A neutral native Ba interstitial (Ba_i) in BaGeOsO6 in P312, #149 (relative to the pure elements, supercell of 27 atoms) was studied in r2SCAN+D3(BJ), where its defect formation energy equals -1.42 eV. Within r2SCAN+rVV10, neutral Te on the W site (TeW) (site 1 of 4) in W4TaS9Te in R3m, #160 (relative to the pure elements, supercell of 45 atoms) is found to have a defect formation energy of 5.93 eV. Within rVV10, a neutral Se-on-S antisite (next to 3 Zr) in HfZr2S4Se2 in P-3m1 (36-atom cell, from the pure elements) is found to have a defect formation energy of 0.63 eV. Within DFT (LDA), a neutral Nb-on-Sc antisite in ScNbCo4 in F-43m (24-atom cell, from the pure elements) (remark: doubtful: it includes the strain energy of another functional's geometry) is found to have a defect formation energy of 0.75 eV. Within DFT-HSE06, a neutral Zn vacancy in Zr2Cu2Zn in P4/mbm (30-atom cell, from the pure elements) (remark: doubtful: it includes the strain energy of another functional's geometry) is found to have a defect formation energy of 2.80 eV. Within DFT-PBEsol, a neutral native H interstitial (H_i) in PdFr2H6 in Fm-3m, #225 (relative to the pure elements, supercell of 36 atoms) is found to have a defect formation energy of 2.17 eV. Within DFT-r2SCAN, a neutral Pd vacancy (site 1 of 3) in Sr2Pd4Zn3Al in P-4m2 (30-atom cell, from the pure elements) is found to have a defect formation energy of 1.50 eV. Neutral Y on the Pd site (YPd) (4-fold site) in Ga4Pd6Y in P-6m2, #187 (relative to the pure elements, supercell of 33 atoms) was studied in DFT-HSE06 (remark: doubtful: it includes the strain energy of another functional's geometry), where its defect formation energy equals 1.80 eV. A neutral O vacancy (site 2 of 4) in Ba2YB2O6Cl in P21/m (48-atom cell, from the pure elements) was studied in r2SCAN+rVV10 (remark: doubtful: it includes the strain energy of another functional's geometry), where its defect formation energy equals 6.66 eV. Neutral Zn on the Sr site (ZnSr) in Zn4Y3Sr in P4/mmm, #123 (relative to the pure elements, supercell of 32 atoms) was studied in DFT-r2SCAN, where its defect formation energy equals 0.80 eV. A neutral native S interstitial (S_i) in Pb6SSe4Te in P1, #1 (relative to the pure elements, supercell of 36 atoms) was studied in DFT-r2SCAN, where its defect formation energy equals 0.81 eV. Within PET-OMat-S (machine-learned potential), a neutral vacancy on the Ni sublattice (VNi) in Al3NiRh2 in P4/mmm, #123 (relative to the pure elements, supercell of 24 atoms) is found to have a defect formation energy of 1.20 eV. Neutral interstitial C (C_i) in Pd12Sc3Sb in P4/mmm, #123 (relative to the pure elements, supercell of 32 atoms) was studied in r2SCAN+D3(BJ)-ATM, where its defect formation energy equals 1.73 eV. Within DFT-PBEsol, neutral interstitial O (O_i) in Sc6AsP2Sb3 in C2/m, #12 (relative to the pure elements, supercell of 36 atoms) is found to have a defect formation energy of -1.90 eV. Neutral interstitial H (H_i) in Bi2SnBa2 in P4/mbm, #127 (relative to the pure elements, supercell of 30 atoms) was studied in rev-vdW-DF2 (remark: doubtful: it includes the strain energy of another functional's geometry), where its defect formation energy equals 0.21 eV. Within MACE-MPA-0 (machine-learned potential), neutral interstitial Li (Li_i) in SnZrS3Te in P3m1, #156 (relative to the pure elements, supercell of 24 atoms) (remark: doubtful: it includes the strain energy of another functional's geometry) is found to have a defect formation energy of -1.50 eV. Within DFT-PBEsol, neutral Ni on the Fe site (NiFe) (site 3 of 3) in Ni4PtFe3 in Pmmm, #47 (relative to the pure elements, supercell of 32 atoms) is found to have a defect formation energy of -0.06 eV. Within r2SCAN+SOC, a neutral Ge interstitial in BaGa2Ge2 in Cmcm (30-atom cell, from the pure elements) (remark: doubtful: it includes the strain energy of another functional's geometry) is found to have a defect formation energy of 2.02 eV. A neutral vacancy on the Ga sublattice (VGa) (site 3 of 6) in Ga6N5Sb in Pm, #6 (relative to the pure elements, supercell of 24 atoms) was studied in r2SCAN+SOC (remark: doubtful: it includes the strain energy of another functional's geometry), where its defect formation energy equals -0.38 eV. A neutral vacancy on the Bi sublattice (VBi) in BiZr2O2 in I4/mmm, #139 (relative to the pure elements, supercell of 25 atoms) was studied in DFT-r2SCAN, where its defect formation energy equals 2.29 eV. Within optB88-vdW, neutral interstitial Li (Li_i) in Ge11Si in P31m, #157 (in the germanium-rich limit, using a cell of 72 atoms) (remark: doubtful: it includes the strain energy of another functional's geometry) is found to have a defect formation energy of 0.24 eV. Within DFT-r2SCAN, neutral interstitial B (B_i) in AlAg7 in P-1, #2 (in the silver-rich limit, using a cell of 24 atoms) is found to have a defect formation energy of 2.19 eV. Within DFT (LDA), neutral interstitial H (H_i) in Zn5MgO6 in P-4m2, #115 (relative to the pure elements, supercell of 48 atoms) (remark: doubtful: it includes the strain energy of another functional's geometry) is found to have a defect formation energy of 0.91 eV. Within DFT-r2SCAN, a neutral vacancy on the C sublattice (VC) (site 3 of 4) in Ti5ZrC6 in P4/mmm, #123 (relative to the pure elements, supercell of 48 atoms) is found to have a defect formation energy of 0.67 eV. Within DFT-r2SCAN, a neutral vacancy on the Zn sublattice (VZn) (5-fold site) in Ga5Zn3Sr2 in P-4m2, #115 (relative to the pure elements, supercell of 30 atoms) is found to have a defect formation energy of 1.32 eV. Within DFT-r2SCAN, a neutral C interstitial in Ti4SnTe8 in R-3m (26-atom cell, from the pure elements) is found to have a defect formation energy of 1.03 eV. Within vdW-DF2, a neutral Zn-on-Au antisite in IrAu2Zn5 in C2/m (32-atom cell, from the pure elements) (remark: doubtful: it includes the strain energy of another functional's geometry) is found to have a defect formation energy of -0.25 eV. Within optB86b-vdW, a neutral Ir vacancy in Ca2Ir3Si in R-3m (24-atom cell, from the pure elements) (remark: doubtful: it includes the strain energy of another functional's geometry) is found to have a defect formation energy of 1.47 eV. A neutral vacancy on the Te sublattice (VTe) (site 2 of 2) in a sheet of Mo5Se8Te2 (relative to the pure elements, supercell of 30 atoms) was studied in DFT (LDA) (remark: doubtful: it includes the strain energy of another functional's geometry), where its defect formation energy equals 2.61 eV. A neutral native Si interstitial (Si_i) in AlPt4La2Si3 in C222, #21 (relative to the pure elements, supercell of 30 atoms) was studied in GAM (remark: doubtful: it includes the strain energy of another functional's geometry), where its defect formation energy equals 1.78 eV. Neutral Al on the In site (AlIn) (site 2 of 2) in AlIn6Sb7 in R3, #146 (relative to the pure elements, supercell of 42 atoms) was studied in DFT-HSE06 (remark: doubtful: it includes the strain energy of another functional's geometry), where its defect formation energy equals -0.03 eV. Within SevenNet-l3i5 (machine-learned potential), neutral interstitial C (C_i) in In9Mg2Sr in P4/mmm, #123 (relative to the pure elements, supercell of 24 atoms) (remark: doubtful: it relaxed to a cell whose proportions differ from the given one's by over 8%) is found to have a defect formation energy of 2.11 eV.